Simulation summary

Nb3SBr6Cl (Cm, #8) (wavelength: 355, thickness: 2000, diameter: 50, bias: 3, gap: HSE06, bands: semilocal) was studied in a photodiode's simulation (drift-diffusion, with HSE06's gap and AMSET on r2SCAN's bands), where its PD bandwidth equals 0.17 GHz, its quantum efficiency η at λ = 355 nm equals 100 %, its product of 3 dB bandwidth and QE equals 0.17 GHz and its saturation current density J_sat equals 5.6 A/cm².

PbLi4O4 (Cmcm, #63) was studied in a photodiode's simulation (drift-diffusion, with HSE06's gap and AMSET on r2SCAN's bands), where its PD bandwidth equals 10.163 GHz, its product of 3 dB bandwidth and QE equals 10.16 GHz, its saturation current density J_sat equals 740.9 A/cm² and its quantum efficiency η at λ = 213 nm equals 100 %.

xenotime ErPO4 was studied in a photodiode's simulation (drift-diffusion, with HSE06's gap and AMSET on r2SCAN's bands) (remark: for evenly absorbed light, since the calculation absorbs none), where its PD bandwidth equals 0.58 GHz and its saturation current density J_sat equals 174.5 A/cm².

Na2ZnO2 (P21/c) was studied in a photodiode's simulation (drift-diffusion, with HSE06's gap and AMSET on r2SCAN's bands), where its PD bandwidth equals 5.04 GHz, its product of 3 dB bandwidth and QE equals 5.04 GHz, its saturation current density J_sat equals 282.4 A/cm² and its quantum efficiency η at λ = 193 nm equals 100 %.